Calculated properties

| Crystal | Space group | Functional | Remark | Result | expt. |
|---|---|---|---|---|---|
| HfCo5 | P6/mmm | DFT (r2SCAN) | - | largest atomic moment 1.83 μB; magnetisation 1.14 T; size of the spin polarisation at Fermi level 61 %; lead of parallel spins over the best other order 119 meV per magnetic atom | - |
| Fe2O3(OH) | C2/m | r2SCAN+U | the magnetic order is undecided | largest atomic moment 3.95 μB; magnetisation 0.74 T; size of the spin polarisation at Fermi level 100 %; lead of parallel spins over the best other order -80 meV per magnetic atom | - |
| Cu2O(PO4) | C2/c | DFT (r2SCAN) | - | largest atomic moment 0.86 μB; magnetisation 0.14 T; size of the spin polarisation at Fermi level 100 % | - |
| MnO(OH) | Pnma | r2SCAN+U | - | largest atomic moment 3.31 μB; magnetisation 0.00 T; lead of parallel spins over the best other order -33 meV per magnetic atom | - |
| Ti2SiO5 | I41/amd | DFT (r2SCAN) | - | largest atomic moment 0.49 μB; magnetisation 0.00 T; lead of parallel spins over the best other order -10 meV per magnetic atom | - |
| rocksalt EuO | - | r2SCAN+rVV10 | - | largest atomic moment 6.63 μB; magnetisation 2.57 T; size of the spin polarisation at Fermi level 83 %; lead of parallel spins over the best other order 21 meV per magnetic atom | ordered moment 6.9 μB (rock salt, for Eu), saturation magnetisation 2.4 T (NaCl type, approximate) |
| CsCl-type EuCd | - | DFT (r2SCAN) | - | largest atomic moment 6.97 μB; magnetisation 0.00 T; size of the spin polarisation at Fermi level 0.0 %; lead of parallel spins over the best other order -56 meV per magnetic atom | - |
| CrWCl6 | P-31m | r2SCAN+U+rVV10 | - | largest atomic moment 2.80 μB; magnetisation 0.35 T | - |
| RuOF3 | C2 | DFT (r2SCAN) | - | largest atomic moment 1.16 μB; magnetisation 0.00 T; lead of parallel spins over the best other order -184 meV per magnetic atom | - |
| TiTeI | P-3m1 | rev-vdW-DF2 | the magnetic order is undecided | largest atomic moment 0.73 μB; magnetisation 0.12 T; size of the spin polarisation at Fermi level 52 %; lead of parallel spins over the best other order 4 meV per magnetic atom | - |
| KMnPdF5 | Amm2 | r2SCAN+U | - | largest atomic moment 4.16 μB; magnetisation 0.00 T; lead of parallel spins over the best other order -159 meV per magnetic atom | - |
| Li2ReO3 | C2/c | DFT (r2SCAN) | - | largest atomic moment 0.70 μB; magnetisation 0.00 T; lead of parallel spins over the best other order -92 meV per magnetic atom | - |